First-principles data

Calculations on cubic intermetallic Sc4CuAu3(211) surface (space group Im-3m, No. 229) with r2SCAN yield an E_surf of 1.39 J/m^2.